{"formula": "Ra4Sr2Se5S", "sg": "#12", "xc": "PET-MAD-S 1.6+D3(BJ) (machine-learned potential)", "formation energy [eV per atom]": -2.26}
{"formula": "LiNa2AgI4", "sg": "#121", "xc": "MS-B86bl", "remark": "doubtful: it includes the strain energy of another functional's geometry", "formation energy [eV per atom]": -1.02}
{"formula": "BaSrGe2O6", "sg": "#225", "xc": "HSE06", "formation energy [eV per atom]": -2.19}
{"formula": "ScV2N", "sg": "#65", "xc": "HSE06", "formation energy [eV per atom]": -0.82}
{"formula": "HfMoN2", "sg": "#174", "xc": "PBEsol", "formation energy [eV per atom]": -1.17}
{"formula": "HfZr2N", "sg": "#5", "xc": "PBEsol", "formation energy [eV per atom]": -1.03}
{"formula": "ilmenite-type cobalt titanate", "xc": "r2SCAN+rVV10", "formation energy [eV per atom]": -2.52, "lab value": "formation enthalpy = -1207 kJ/mol, or -2.5027 eV/atom (298 K)"}
{"formula": "LuZr3N4", "sg": "#65", "xc": "revTPSS", "formation energy [eV per atom]": -1.92}
{"formula": "WRe2S5Te", "sg": "#8", "xc": "LDA", "formation energy [eV per atom]": -0.57}
{"formula": "Co4Hf3V", "sg": "#229", "xc": "PBEsol", "formation energy [eV per atom]": -0.26}
{"formula": "Zn3Mg", "sg": "P63/mmc", "xc": "PET-OMat-S (machine-learned potential)", "formation energy [eV per atom]": -0.07}
{"formula": "In4B2As3Sb3", "sg": "#156", "xc": "PET-MAD-S 1.6 (machine-learned potential)", "formation energy [eV per atom]": 0.22}
{"formula": "ordered Sc0.8Ga0.2N", "sg": "#166", "xc": "r2SCAN", "formation energy [eV per atom]": -1.78}
{"formula": "RbKMgGeO4", "sg": "#82", "xc": "optPBE-vdW", "formation energy [eV per atom]": -2.21}
{"formula": "AuCu", "sg": "R-3m", "xc": "r2SCAN+SOC", "formation energy [eV per atom]": 0.01, "lab value": "AuCu (AuCu I, P4/mmm): formation enthalpy = -17.9 kJ/mol, or -0.0929 eV/atom (298 K)"}
{"formula": "Hf3ZrIr4As4", "sg": "#215", "xc": "PET-OMAD-S (machine-learned potential)", "formation energy [eV per atom]": -0.85}